Task: estimate the r2SCAN+rVV10 result for hexafluoroacetylacetone (enol) adsorbed on bare Si(100), with buckled dimers (p(2×2)) (adsorbed without dissociation, 0.85/nm²).
Answer: deformation energy of the surface 0.38 eV, deformation energy of the adsorbate 3.67 eV, interaction energy of the deformed adsorbate and surface -7.15 eV and nonlocal dispersion term of the adsorption energy -0.44 eV

Task: estimate the r2SCAN+rVV10 result for GeH2 adsorbed on hydroxylated α-Al2O3(0001), with 15.3 bridging OH per nm² (coverage 0.73 per nm², intact).
Answer: deformation energy of the surface 0.25 eV, deformation energy of the adsorbate 0.00 eV, interaction energy of the deformed adsorbate and surface -1.90 eV, nonlocal dispersion term of the adsorption energy -0.21 eV, zero-point energy change on adsorption 0.11 eV and highest harmonic wavenumber of the adsorbate 1836 cm-1

Q: What does r2SCAN+rVV10 give for Si(OEt)4 adsorbed on bare monoclinic HfO2(-111) (adsorbed without dissociation, 0.76/nm²)?
A: The deformation energy of the surface is 0.61 eV, the deformation energy of the adsorbate is 2.75 eV, the interaction energy of the deformed adsorbate and surface is -6.72 eV and the nonlocal dispersion term of the adsorption energy is -0.95 eV.

Q: What does r2SCAN+rVV10 give for NH3 adsorbed on α-cristobalite SiO2(101) with 4.9 single silanols per nm² (coverage 0.61 per nm², intact)?
A: The deformation energy of the surface is 0.27 eV, the deformation energy of the adsorbate is 0.00 eV, the interaction energy of the deformed adsorbate and surface is -0.99 eV, the nonlocal dispersion term of the adsorption energy is -0.08 eV, the zero-point energy change on adsorption is 0.10 eV and the highest harmonic wavenumber of the adsorbate is 3584 cm-1.